## amorphous indium zinc oxide (5:1 In:Zn) with one O replaced by N, on a threefold O site with In neighbors at 2.09, 2.10 and 2.16 Å in the pristine host, Fermi energy at the conduction band edge, with respect to ½N₂ and ½O₂
DD-PBE0 results
remark: a learned potential made the glass; not checked against measurements, and a related check on crystals missed; a single hole may be bound too weakly; one site in one model; may include the glass's own relaxation
defect formation energy E^f[X^q] for q = 0: 5.03 eV

## H_i in amorphous InGaZnO₄ generated with a cooling rate of 3 K/ps, mean over 4 sites with 2 Zn around the site, Fermi level at the conduction band minimum, against ½H2
HSE06 hybrid DFT results
remark: a learned potential made the glass; not checked against measurements
q = -1 formation energy (hydride-only data for q = -1): 1.21 eV

## Al(CH3CH(CH2)CH3)(MeCp) adsorbed on Al/Sc-terminated Al3Sc(111)
rev-vdW-DF2 results
remark: this method missed its lab check; some starts fell apart, so it may be short-lived
formation energy, ΔE_form, using solid Al, CH₄ gas and H₂ gas as references: 7.56 eV

## NH₂NH* on F-precovered Ir(111), 13.6 F nm⁻², in-plane cell area 1.03 nm²
RPBE//rev-vdW-DF2 results
remark: the same calculation in rev-vdW-DF2 missed its lab check on clean surfaces
formation energy relative to NH₃(g) and H₂(g): 0.25 eV
adsorption energy difference from the bare surface (positive if weaker): -1.16 eV

## adsorbed SiOH on silicon-terminated MoSi₂(101̄1) (hexagonal polymorph)
rev-vdW-DF2 results
remark: this method missed its lab check
E_f [H₂O(g)/SiH₄(g)/H₂(g) reference]: -1.64 eV

## CCCCC on the Al-terminated (110) surface of Al₃Ti
optB88-vdW//rev-vdW-DF2 results
remark: the same calculation in rev-vdW-DF2 missed its lab check
formation energy relative to CH₄(g) and H₂(g): 8.13 eV

## CH₃CO/Cu(111)
rev-vdW-DF2 results
remark: this method missed its lab check
E_f [CH₄(g)/H₂O(g)/H₂(g) reference]: 2.62 eV

## interstitial H near SiO₂ on Si-strained Si₀.₇₅Ge₀.₂₅(001), 5.6 Å into the amorphous SiO2 from interface 1, bonded to 1 O at charge +1, bonded to 1 Si at charge -1, Fermi level at the VBM of Si0.75Ge0.25, against H2 molecules
HISS results
remark: one site in one model; its depth differs with its charge; not checked against measurements
E^f (q = -1): 2.84 eV

## an O vacancy near the interface of amorphous Al2O3 on amorphous SiO2, 0.5 Å into the amorphous Al2O3 from interface 2, at a site bonded to 3 Al, Fermi level at the VBM of amorphous Al2O3, against O2 molecules
HISS results
remark: one site in one model; not checked against measurements
E^f (q = 0): 6.26 eV

## C2 on (131)-oriented C54 TiSi₂ with a mixed Si/Ti terminating layer (crystal axes chosen so that a < b < c)
RPBE//rev-vdW-DF2 results
remark: the same calculation in rev-vdW-DF2 missed its lab check
formation energy relative to CH₄(g) and H₂(g): 3.46 eV

## interstitial O in amorphous In-Ga-Zn-O with an In:Ga:Zn atomic ratio of 1:4:1, site with a peroxide local minimum at q = 0, O–cation distances 2.19 Å (In) and 2.19 Å (In) at one end, 1.87 Å (Ga) and 2.27 Å (In) at the other, EF = E_VBM + Eg, w.r.t. ½O₂
DD-PBE0 results
remark: a learned potential made the glass; not checked against measurements, and a related check on crystals missed; one site in one model; includes a lasting rearrangement of the glass
defect formation energy E^f[X^q] for q = -2: -3.35 eV

## Al(CH₂CHCH₂)I adsorbed on the Al/Co termination of CoAl(110)
RPBE//rev-vdW-DF2 results
remark: the same calculation in rev-vdW-DF2 missed its lab check
energy of formation from Al(s), CH₄(g), HI(g) and H₂(g): 1.25 eV

## SiH₂N(CH₃)₂ on the Si-terminated (110) surface of Mo₃Si
r2SCAN+rVV10//rev-vdW-DF2 results
remark: the same calculation in rev-vdW-DF2 missed its lab check
ΔE_form (ref. CH₄(g), NH₃(g), SiH₄(g), H₂(g)): -0.18 eV

## HCO on the Si-terminated (111) surface of NiSi₂
optB88-vdW//rev-vdW-DF2 results
remark: the same calculation in rev-vdW-DF2 missed its lab check
E_f [CH₄(g)/H₂O(g)/H₂(g) reference]: 1.60 eV

## CH₂C(CH)CH₂/Mo(111)
rev-vdW-DF2 results
remark: this method missed its lab check
formation energy relative to CH₄(g) and H₂(g): 2.80 eV

## substitutional N at the O site in a-InGaZnO with In:Ga:Zn = 1:1:2, O site with nearest neighbors before doping at 1.93, 2.01, 2.11 Å (Zn) and 2.08 Å (In), EC − EF = 0, energies referred to ½N₂ and ½O₂
HSE06 hybrid DFT results
remark: a learned potential made the glass; not checked against measurements, and a related check on crystals missed; a single hole may be bound too weakly; one site in one model
defect formation energy E^f[X^q] for q = 0: 4.68 eV

## CH₃CH(CH)NCHCNC(CH₂)CH₂/Ni(111)
rev-vdW-DF2 results
remark: this method missed its lab check
E_f [CH₄(g)/NH₃(g)/H₂(g) reference]: 8.37 eV

## amorphous gallium zinc oxide (5:1 Ga:Zn) with one O replaced by F, on a threefold O site with Ga neighbors at 1.82, 1.84 and 1.95 Å in the pristine host, Fermi energy at the conduction band edge, with respect to ½F₂ and ½O₂
HSE06 hybrid DFT results
remark: a learned potential made the glass; not checked against measurements; one site in one model; may include the glass's own relaxation
defect formation energy E^f[X^q] for q = +1: 0.56 eV

## F on O's site in amorphous In-Ga oxide (In:Ga = 2:1), at an O site originally bonded to In at 2.12 Å, In at 2.15 Å, In at 2.24 Å, In at 2.26 Å, Fermi level at the conduction band minimum, against ½F2 and ½O2
r2SCAN meta-GGA results
remark: a learned potential made the glass; not checked against measurements; one site in one model; in a larger cell the conduction band may take its electrons
defect formation energy E^f[X^q] for q = -1: 1.28 eV

## N(CH₃)₂/Rh(111)
r2SCAN+rVV10//rev-vdW-DF2 results
remark: the same calculation in rev-vdW-DF2 missed its lab check; the slab's lower magnetic state isn't used
E_f [CH₄(g)/NH₃(g)/H₂(g) reference]: 1.17 eV

## interstitial F in amorphous In-Ga-Zn oxide (In:Ga:Zn = 1:2:1), at a site where it rests at charge -1 as a fluoride ion, with F bonded to Ga at 2.16 Å, Zn at 2.17 Å, In at 2.31 Å, Fermi level at the conduction band minimum, against ½F2
r2SCAN meta-GGA results
remark: a learned potential made the glass; not checked against measurements; one site in one model; includes a lasting rearrangement of the glass
defect formation energy E^f[X^q] for q = -1: -2.90 eV

## substitutional N at the O site in a-InGaZnO with In:Ga:Zn = 5:1:6, O site, host d(O–Zn) = 1.94, 1.97, 2.03 Å and d(O–In) = 2.10 Å, EF = E_CBM, μ = ½E(N₂) and ½E(O₂)
HISS results
remark: a learned potential made the glass; not checked against measurements, and a related check on crystals missed; a single hole may be bound too weakly; one site in one model
defect formation energy E^f[X^q] for q = 0: 5.13 eV

## OH* on Si-terminated CoSi₂(111) precovered by SiCl* at 5.4 nm⁻², in-plane cell area 1.12 nm²
r2SCAN+rVV10//rev-vdW-DF2 results
remark: the same calculation in rev-vdW-DF2 missed its lab check on clean surfaces
formation energy relative to H₂O(g) and H₂(g): -0.80 eV
adsorption energy difference from the bare surface (positive if weaker): 0.03 eV

## an N vacancy near the interface of Si3N4 on Si(111), 5.1 Å into the amorphous Si3N4 from interface 2, at a site bonded to 3 Si, Fermi level at the VBM of Si, against N2 molecules
HISS results
remark: one site in one model; not converged with the cell's size; not checked against measurements
E^f (q = +1): 1.61 eV
E^f (q = 0): 3.74 eV
E^f (q = -1): 4.42 eV